Computed values

hydroxyl-covered (0001) face of alpha-Al<sub>2</sub>O<sub>3</sub> bearing 15.3 bridged OH groups per square nanometre, Al atom (in CH4Al; bonded to H and C, and to 2 O of the surface) of reacted AlMe (turned into CH4Al (with H from the slab, on O)), coverage 0.73 per nm²; HSE06 ΔSCF on r²SCAN+rVV10 geometries (remark: not checked against measurements; other products may be lower); core-level Al 2p3/2 binding-energy shift (relative to Al bonded to C in gaseous AlMe) -3.41 eV